Computed values

1. trigonal V3FeAl2C2 (space group P3m1): SCAN+rVV10 (remark: doubtful: it includes the strain energy of another functional's geometry) enthalpy of formation -0.45 eV/atom
2. wurtzite HgS: PBEsol elastic constant C44 13.05 GPa, Hill-averaged Poisson ratio 0.381, aggregate compressional wave velocity VP 3.260 km s⁻¹, transverse elastic wave velocity in the polycrystal 1.429 km s⁻¹, Debye temperature ΘD from the average sound velocity 163.0 K [lab value: HgS (cinnabar, P3121): longitudinal speed of sound 2.4 km/s, transverse speed of sound 1.27 km/s; HgS (phase not stated): Debye temperature 152 K (calorimetric, extrapolated to 0 K)]
3. cubic SnSi5N8 (space group F-43m): PBEsol atomic volume 9.1 Å3/atom
4. Cs2KVCl6 (space group Fm-3m): MS2 spin polarization near the Fermi level 100 %, largest atomic spin magnetic moment 1.886 μ_B
5. Ta8N (space group P42/mnm): PET-OMat-S (machine-learned potential) enthalpy of formation -0.30 eV/atom
6. C6H12S2 (space group P-1), at 0.5 GPa: HSE06+D3 calculated band-gap energy 3.35 eV
7. tetragonal CoAu5 (space group P4/mmm), (001) plane strained biaxially by +1.5%: PBEsol (remark: doubtful) MCA energy (positive for easy-axis anisotropy) 0.043 meV atom⁻¹, K_MCA (> 0 for an easy axis) 0.432 MJ/m³
8. monoclinic TaTi2Se6 (space group C2/m), keeping the TaSn2Se6 lattice: r²SCAN+D3(BJ) net magnetization 0.09 μB per atom
9. triclinic C17H13F3O5S (space group P-1), P = 2 GPa: rVV10 (remark: doubtful) conduction-band effective mass 4.30 mₑ
10. hexagonal V2CSb (space group P63/mmc), (0001) plane strained biaxially by +1.5%: HSE06 density of electronic states g(E) within roughly 0.2 eV on either side of the Fermi level 0.591 states/eV per atom, strain energy Es 6.585 meV atom⁻¹, mean biaxial stress (tension positive) 5.059 GPa
11. tetragonal Tl2MnF5 (space group P4/mmm): PBEsol density of electronic states g(E) within roughly 0.2 eV on either side of the Fermi level 0.192 states/eV per atom, spin polarization near the Fermi level 100 %, largest atomic spin magnetic moment 3.633 μ_B
12. cinnabar HgTe: HSE06 calculated band-gap energy 1.34 eV [lab value: HgTe (phase not stated): band gap 0.0 eV (zero-gap material)]
13. LiCaFeO3 (space group C2): HSE06 (remark: doubtful: it includes the strain energy of another functional's geometry) enthalpy of formation -2.24 eV/atom
14. orthorhombic Ti2N2S (space group Cmc21), +2% [001] uniaxial strain, lateral dimensions fixed: MS1 calculated band-gap energy 1.64 eV
15. monoclinic Au3BiTe4 (space group C2/m): PBEsol enthalpy of formation -0.08 eV/atom
16. trigonal MoNi3Si5 (space group P3m1): r²SCAN+rVV10 atomic volume 13.3 Å3/atom